Compound	Symmetry	System	Functional	Result
MnIr$_{0.5}$Rh$_{0.5}$	Pm$\bar{3}$m	random substitutional alloy	DFT-r2SCAN	mean nearest neighbour distances (Mn–Ir) 2.63 Å; mean nearest neighbour distances (Mn–Rh) 2.62 Å
Hg$_{0.743}$Zn$_{0.257}$Te	F$\bar{4}$3m	random substitutional alloy	r2SCAN+rVV10	mean nearest neighbour distances (Hg–Te) 2.82 Å; mean nearest neighbour distances (Zn–Te) 2.65 Å
TiVGaC	P6$_3$/mmc	random substitutional alloy	DFT-r2SCAN	mean nearest neighbour distances (Ti–C) 2.09 Å; mean nearest neighbour distances (V–C) 2.03 Å
MnPt$_{0.75}$Rh$_{0.25}$	P4/mmm	random substitutional alloy	DFT-r2SCAN	mean nearest neighbour distances (Mn–Pt) 2.71 Å; mean nearest neighbour distances (Mn–Rh) 2.69 Å; mean nearest neighbour distances (Pt–Pt) 2.82 Å; mean nearest neighbour distances (Pt–Rh) 2.81 Å; mean nearest neighbour distances (Rh–Rh) 2.80 Å
Pt$_{0.952}$W$_{0.048}$Se$_2$	P$\bar{3}$m1	random substitutional alloy	r2SCAN+rVV10	mean nearest neighbour distances (Pt–Se) 2.52 Å; mean nearest neighbour distances (W–Se) 2.56 Å
MoSe$_{0.733}$Te$_{1.267}$	P6$_3$/mmc	random substitutional alloy	r2SCAN+rVV10	mean nearest neighbour distances (Mo–Se) 2.54 Å; mean nearest neighbour distances (Mo–Te) 2.72 Å
La$_{0.5}$Y$_{0.5}$AgSb$_2$	P4/nmm	random substitutional alloy	r2SCAN+rVV10	mean nearest neighbour distances (La–Ag) 3.58 Å; mean nearest neighbour distances (La–Sb) 3.31 Å; mean nearest neighbour distances (Y–Ag) 3.57 Å; mean nearest neighbour distances (Y–Sb) 3.25 Å
V$_{0.733}$W$_{0.267}$B	Cmcm	random substitutional alloy	DFT-r2SCAN	mean nearest neighbour distances (V–B) 2.27 Å; mean nearest neighbour distances (W–B) 2.30 Å
V$_3$Ge$_{0.25}$Al$_{0.75}$	Pm$\bar{3}$n	random substitutional alloy	DFT-r2SCAN	mean nearest neighbour distances (V–Ge) 2.67 Å; mean nearest neighbour distances (V–Al) 2.69 Å
Sn$_{0.933}$Si$_{0.067}$	Fd$\bar{3}$m	random substitutional alloy	DFT-r2SCAN	mean nearest neighbour distances (Sn–Sn) 2.84 Å; mean nearest neighbour distances (Sn–Si) 2.65 Å; mean nearest neighbour distances (Si–Si) 2.42 Å
CuGa$_{0.375}$B$_{0.625}$S$_2$	I$\bar{4}$2d	random substitutional alloy	DFT-r2SCAN	mean nearest neighbour distances (Ga–S) 2.26 Å; mean nearest neighbour distances (B–S) 1.97 Å
Mn$_3$Ag$_{0.5}$Cu$_{0.5}$N	Pm$\bar{3}$m	random substitutional alloy	DFT-r2SCAN	mean nearest neighbour distances (Mn–Ag) 2.84 Å; mean nearest neighbour distances (Mn–Cu) 2.79 Å
Ba0.2Ca1.8CuO3	Immm	random alloy	DFT-r2SCAN	mean nearest neighbour distances (Ba–O) 2.62 Å; mean nearest neighbour distances (Ca–O) 2.47 Å
Mg$_{0.754}$Ca$_{0.246}$S	Fm$\bar{3}$m	random substitutional alloy	DFT-r2SCAN	mean nearest neighbour distances (Mg–S) 2.64 Å; mean nearest neighbour distances (Ca–S) 2.75 Å
Ba2LaRu0.75Bi0.25O6	P-1	random alloy	DFT-r2SCAN	mean nearest neighbour distances (Ru–O) 1.97 Å; mean nearest neighbour distances (Bi–O) 2.09 Å
Ba2Ta3.5Nb11.5O32	R-3	random alloy	DFT-r2SCAN	mean nearest neighbour distances (Ta–O) 2.03 Å; mean nearest neighbour distances (Nb–O) 2.04 Å